First-principles data

DD-PBE0 on HSE06 geometries run on corundum (Al2O3), Si–H complex (Si(Al)–H(i)), charge -1, spin 1/2, about C3 symmetry, nucleus: Al with 6 O at 1.78 to 1.99 Å, 3.94 Å from the atom with the most spin, mean of 3 alike finished: e²qQ/h of ²⁷Al = -6.01 MHz, Voronoi spin population of the atom = 0.002 electrons
r2SCAN on HSE06 geometries run on w-AlN, As replacing N (As(N)), charge +1, spin 1/2, about C3v symmetry, nucleus: Al with 3 N at 1.85 to 1.88 Å and 1 As at 2.27 Å, 2.27 Å from the atom with the most spin, mean of 3 alike finished: e²qQ/h of ²⁷Al = 6.31 MHz, Voronoi spin population of the atom = 0.011 electrons